ωB97X-D3(BJ) run on gaseous CH3CF2CH3, name: 2,2-difluoropropane finished: q_Hirshfeld per CH3 group = 0.04 e, Hirshfeld partial atomic charge on the carbon without a bonded hydrogen neighbour = 0.12 e, partial charge per F atom (Hirshfeld) = -0.10 e
optB88-vdW//rev-vdW-DF2 run on Ti(N(CH3)2)2Cp adsorbed on Al-terminated Al3Ti(110) (remark: the same calculation in rev-vdW-DF2 missed its lab check) finished: formation energy (reference phases: Ti(s), CH4(g), NH3(g), H2(g)) = 5.70 eV
PBEsol run on anatase TiO2 with 2 Al for Ti and 1 O vacancy in 8 formula units, lowest arrangement found, (101) film at +2% biaxial strain, space group P-1, the ideal anatase cell's axes, single domain at 0 K and fixed strain (remark: the same calculation in r2SCAN+rVV10 missed its lab check; for one orientation of the dopants) finished: through-thickness large-signal dielectric constant κ for a ±1 MV/cm field swing = 15.3, induced out-of-plane polarisation at a field of 1 MV/cm = 1.27 μC cm⁻², stored energy density U (E = 1 MV/cm, out of plane) = 0.64 J/cm³
harmonic transition-state theory on rev-vdW-DF2 run on reaction Mo((CH3)3CN)2(N(CH3)2)2* → Mo(CH3C(CH2)(CH3)N)((CH3)3CN)(N(CH3)2)2* + H* on Si-terminated hexagonal MoSi2(10-11) (remark: this method missed its lab check on barriers; a lower path, on which other bonds change too, may exist) finished: log10 of the forward rate constant in s⁻¹ at 200 °C = -1.7, log10 of the forward rate constant in s⁻¹ at 300 °C = 0.8, log10 of the forward rate constant in s⁻¹ at 400 °C = 2.6, log10 k_b (s⁻¹ per site, unit coverages) at 300 °C = -4.8, log10 of the reactive sticking coefficient at 300 °C = -3.9
ωB97M-V//r2SCAN+rVV10 run on otherwise H-covered Ge(001)-2×1 with its in-plane lattice constant strained by −3.0%, reaction Cl* + H* → HCl(g) (recombinative desorption; both atoms leave one Ge atom) with both atoms from the first of two neighbouring top atoms that aren't dimerised (GeH-Cl and GeH-H), 2.41 nm² cell (remark: r2SCAN+rVV10 missed its lab check on barriers) finished: reaction barrier = 2.16 eV, E_a,rev (from adsorbed products) = 0.81 eV
ωB97M-V//PBE0-D3(BJ) run on the gas-phase reaction AlH(NMe2)2 → AlH(NMe2) + NMe2 (remark: not checked against measurements) finished: bond dissociation enthalpy at 298 K = 390.7 kJ/mol, Δ_rG (298 K, 1 bar) = 334 kJ/mol, Δ_rG (500 K, 1 bar) = 295 kJ/mol, Δ_rG (700 K, 1 bar) = 256 kJ/mol
optB88-vdW//r2SCAN+rVV10 run on amorphous HfO2 with 6.7 OH per nm², reaction O-[C3H9Si]* + Hf(NMe2)4 → O-Hf(NMe2)3* + [C3H9Si]NMe2 (Hf(NMe2)4 = tetrakis(dimethylamido)hafnium) at a full inhibitor layer of chlorotrimethylsilane (bound by SiMe3Cl + H* → SiC3H9* + HCl; 2.5 per nm²), 1.19 nm² cell (remark: not checked against measurements; one patch of a glass that a learned potential made; other bonds change too) finished: ΔE, separated reactants → adsorbed products = -0.55 eV, ΔE, separated reactants → separated products = -0.22 eV
r2SCAN+rVV10 run on Si27C18O45H54 model of organosilicate glass (SiCOH) with a methyl-to-silicon ratio of 2:3, reaction Si-O + NH3 → Si-NH2 + H-O of one molecule with one Si-O bond, at one 1.61 Å bond picked as typical, with the attacked Si bonded to 4 O, and the leaving O to 2 Si at an angle of 139° to the bond (remark: barely checked against measurements; the glass is a bond-switching model; probably about 0.2 eV too low, to judge by coupled cluster on molecules) finished: transition state energy E_TS (referenced to the free gas and pristine glass) = 1.69 eV, energy barrier relative to the most stable pre-reaction complex at the bond = 1.93 eV
harmonic transition-state theory on RPBE//rev-vdW-DF2 run on CNC(CH3)NC* → CNC(CH2)NC* + H* on Co/Si-terminated CoSi(100) finished: log10 of the forward rate constant in s⁻¹ at 200 °C = -2.6, log10 of the forward rate constant in s⁻¹ at 300 °C = -0.1, log10 of the forward rate constant in s⁻¹ at 400 °C = 1.7, log10 k_b (s⁻¹ per site, unit coverages) at 300 °C = 1.9
transition-state theory with Eckart tunneling on PW6B95-D3(BJ)//ωB97X-D3(BJ) run on the gas-phase protolysis MoO2Cl2 + H2O2 → MoO2(OOH)Cl + HCl (remark: the same calculation in ωB97M-V missed its lab check on rates) finished: base-10 logarithm of the limiting high-pressure rate constant k_∞ in cm³ molecule⁻¹ s⁻¹ at 100 °C = -21.6, base-10 logarithm of the limiting high-pressure rate constant k_∞ in cm³ molecule⁻¹ s⁻¹ at 200 °C = -20.2, base-10 logarithm of the limiting high-pressure rate constant k_∞ in cm³ molecule⁻¹ s⁻¹ at 300 °C = -19.1, base-10 logarithm of the limiting high-pressure rate constant k_∞ in cm³ molecule⁻¹ s⁻¹ at 400 °C = -18.4
rev-vdW-DF2 run on clean monoclinic ZrO2(-111), ordered monolayer of the carboxylic acid C5H10O2 (R-COOH → RCOO* + H*, R = butyl, H* on a surface anion), 2.25 molecules per nm², 1 per cell finished: number of gauche defects in the chains = 0 per cell, mean molecule–substrate bond count = 2 per molecule, average distance from the adsorbate's O to the surface Zr atoms it is bonded to = 2.24 angstrom
RPBE run on single Cu adatom on θ-TaN(0001), with a full layer of NH in the places of the next N (remark: the same calculation in r2SCAN+rVV10 missed its lab check on metal adatoms; an idealized termination) finished: E_ads (vs. isolated atom, negative = bound) = -0.825 eV